Q: What does HSE06 give for Na2UPuTe4 (P2/m)?
A: The computed lowest direct bandgap is 0.69 eV.

Task: estimate the HSE06 result for PaNS (P4/nmm).
Answer: computed lowest direct bandgap 0.65 eV, computed band gap with SOC 0.48 eV and computed smallest direct gap including spin–orbit coupling (SOC) 0.48 eV

Task: estimate the HSE06 result for C9H10CoO9 (P-1).
Answer: computed lowest direct bandgap 3.79 eV

Task: estimate the HSE06 result for La₃NpRb₃Se₈ (R-3m, No. 166).
Answer: computed lowest direct bandgap 2.53 eV

Task: estimate the HSE06 result for Na₃PaS₆Ti₂ (C2/m, No. 12).
Answer: computed lowest direct bandgap 1.32 eV

Task: estimate the HSE06 result for Cl₈HgMn₃ (R-3m, No. 166).
Answer: computed lowest direct bandgap 3.26 eV and computed band gap with SOC 3.25 eV

Q: What does HSE06 give for CrCs₂H₆K (Fm-3m, No. 225)?
A: The computed lowest direct bandgap is 4.82 eV.

Task: estimate the HSE06 result for Br₇CeK₃ (Cm, No. 8).
Answer: computed lowest direct bandgap 1.54 eV and computed band gap with SOC 1.45 eV